Calculated properties

Formula	Space group	Theory	Result	observed
ZnSr	Pnma, No. 62	r2SCAN	density ρ 4.04 g/cc; cohesion energy 1.83 eV/atom	-
PdBaP	P21/c, No. 14	r2SCAN	density ρ 6.02 g/cc; energy relative to competing phases -80 meV per atom; cohesion energy 4.28 eV/atom	-
NiAs-type CoSb	-	r2SCAN	density ρ 9.08 g/cc	density = 8.8 g/cm³
Heusler AlHfPd2	-	r2SCAN	density ρ 10.67 g/cc; energy relative to competing phases -2 meV per atom; cohesion energy 5.37 eV/atom; density of states at the Fermi level 0.55 per eV per atom	-
Ga6La3Ba	Amm2, No. 38	r2SCAN	density ρ 5.94 g/cc; energy relative to competing phases 39 meV per atom; cohesion energy 3.78 eV/atom; density of states at the Fermi level 0.52 per eV per atom	-
WAs2	C2/m, No. 12	PBEsol	density ρ 11.07 g/cc; density of states at the Fermi level 0.38 per eV per atom	-
ZrMgBi2O6	R3, No. 146	r2SCAN	density ρ 7.63 g/cc; energy relative to competing phases 47 meV per atom; cohesion energy 5.21 eV/atom	-
MAB phase AlMo2B2	-	r²SCAN+rVV10	density ρ 7.26 g/cc; energy relative to competing phases 24 meV per atom; cohesion energy 6.15 eV/atom; density of states at the Fermi level 0.37 per eV per atom	-
InRuY	Pnma, No. 62	r2SCAN	density ρ 7.99 g/cc; energy relative to competing phases 50 meV per atom; cohesion energy 4.69 eV/atom; density of states at the Fermi level 0.68 per eV per atom	-
VK3O4	Pnma, No. 62	r2SCAN	density ρ 2.66 g/cc; energy relative to competing phases -148 meV per atom; cohesion energy 4.70 eV/atom	-
SnCuLa3S7	P63, No. 173	r2SCAN	density ρ 4.82 g/cc; energy relative to competing phases -38 meV per atom; cohesion energy 5.09 eV/atom	density = 4.922 g/cm³ (hexagonal, calculated from X-ray cell)
Ca4Li2O5	P-3m1, No. 164	r2SCAN	density ρ 3.13 g/cc; energy relative to competing phases 13 meV per atom; cohesion energy 5.20 eV/atom	-
LuAcPt	P4/nmm	r²SCAN+rVV10	density ρ 11.95 g/cc; cohesion energy 5.78 eV/atom; density of states at the Fermi level 0.942 per eV per atom	-
Al4CuNi	P4/mmm, No. 123	r2SCAN	density ρ 4.15 g/cc; energy relative to competing phases 40 meV per atom; cohesion energy 4.16 eV/atom; density of states at the Fermi level 0.35 per eV per atom	-
AgYSe2	P212121, No. 19	r²SCAN+rVV10	density ρ 6.02 g/cc; energy relative to competing phases 13 meV per atom; cohesion energy 4.65 eV/atom	density = 5.79 g/cm³ (orthorhombic, AgErSe2 type, X-ray density)
Pb2AgCuLu2	P3m1, No. 156	r2SCAN	density ρ 11.42 g/cc; energy relative to competing phases 27 meV per atom; cohesion energy 3.90 eV/atom; density of states at the Fermi level 0.13 per eV per atom	-